Simulation summary

PBEsol predicts that Sc$_{4}$ZrRh [P4/mmm, no. 123] (remark: without LO-TO splitting) has a top zone-centre optical mode of 248 1/cm.
PBEsol predicts that K$_{2}$LaTlI$_{6}$ [R3, no. 146] has a bulk modulus of 12 GPa.
LDA predicts that Ga5P4Sb [Imm2] has an E$_{f}$ of -0.3 eV atom⁻¹.
r²SCAN gives HfIn2 [P4/mmm] an a of 3.110 Å, a lattice parameter c of 7.282 Å, a theoretical density of 9.622 g/cm³, a mean NN distance of 2.949 Å and a mean Hf–neighbor distance (12 nearest neighbors) of 3.114 Å.
r2SCAN+D4 predicts that Cd$_{7}$S$_{4}$Se$_{3}$ [R3m, no. 160] has an E$_{f}$ of -0.8 eV atom⁻¹.
PET-OMat-S (machine-learned potential) predicts that CaAg$_{3}$Ga$_{2}$ [P6/mmm, no. 191] has an elastic stiffness constant C$_{44}$ of 23.89 GPa, a Hill-averaged Poisson ratio of 0.324, a polycrystalline longitudinal elastic wave velocity v$_{l}$ of 3.881 km s⁻¹, a transverse acoustic velocity v$_{T}$ in polycrystalline form of 1.983 km s⁻¹ and a θ$_{D}$ from the mean sound velocity of 241.7 K.
SCAN+rVV10 predicts that Ba$_{2}$Ag$_{2}$Bi$_{2}$SeS$_{5}$ [Pm, no. 6] (remark: doubtful: it includes the strain energy of another functional's geometry) has a mixing energy relative to BaAgBiSe$_{3}$ and BaAgBiS$_{3}$ in the P21/m structure of 3.057 meV per atom.
MACE-MPA-0 (machine-learned potential) gives BaIrNiZn [R3m] a VRH shear modulus G of 22.97 GPa, an isotropic Young's modulus in the Voigt–Reuss–Hill (VRH) scheme of 62.12 GPa, an elastic stiffness constant C$_{11}$ of 169.2 GPa, an elastic stiffness constant C$_{12}$ of 77.72 GPa, an elastic stiffness constant C$_{13}$ of 23.36 GPa and an elastic stiffness constant C$_{33}$ of 93.21 GPa.
HISS predicts that cadmium oxide [Fm-3m, no. 225] (biaxially strained by -1.2% in the (001) plane) has a lowest Γ-point phonon frequency excluding acoustic modes (imaginary reported as negative) of 215.9 1/cm.
MACE-MPA-0 (machine-learned potential) predicts that C$_{3}$Si$_{5}$ [R3m, no. 160] has a lowest Γ-point phonon frequency excluding acoustic modes (imaginary reported as negative) of 113.6 1/cm.
optB86b-vdW gives Ti6Al3C2N [Cm] (remark: doubtful: it includes the strain energy of another functional's geometry) a mixing energy relative to Ti$_{2}$AlN and Ti$_{2}$AlC in the R3m structure of -8.524 meV per atom.
BLYP gives molybdenum trifluoride [R-3c, no. 167] (remark: not the ground state; without LO-TO splitting) a top zone-centre optical mode of 533 1/cm.
HSE06 predicts that Ba$_{2}$MgS$_{3}$ [P-3m1, no. 164] has a calculated energy gap of 2.8 eV.
PBEsol gives Zn6S3Se2Te [P3m1] (-0.75% biaxial strain in the (0001) plane) a cell volume per atom of 21 Å^3/atom.
r²SCAN gives FePt$_{2}$Ni [P4/mmm, no. 123] (-0.75% uniaxial strain parallel to [001]) a density of states N(E) averaged over approximately E$_{F}$ ± 0.2 eV of 0.575 states/eV per atom, an average Fermi velocity of 4.376 10⁵ m/s, a spin polarization near the Fermi level of -54.09 %, a largest local magnetic moment (spin contribution) of 3.494 Bohr magnetons, a strain energy of 0.396 meV per atom and an axial stress under uniaxial loading (tensile positive) of -1.359 GPa.
PBEsol predicts that Y2PtCu [Amm2] has a bulk modulus of 93 GPa.